Computed values

InSn3 (P-6m2, #187), (11-20) face, slab thickness = 9.9 Å / DFT (r2SCAN) (remark: doubtful: it includes the strain energy of another functional's geometry) / surface formation energy 0.33 J m⁻²
MgLa2Y (I-4m2, #119), (100) face, slab thickness = 9.9 Å / vdW-DF-cx (remark: doubtful: it includes the strain energy of another functional's geometry) / surface formation energy 1.08 J m⁻²
ScRh3 (Pm-3m), (311) surface, 4.7 Å film / DFT (r2SCAN) / surface formation energy 2.33 J m⁻²
Mn2Hg5 (P4/mbm, #127), (100) face, slab thickness = 14.6 Å / HSEsol (remark: doubtful: it includes the strain energy of another functional's geometry) / surface formation energy 0.66 J m⁻²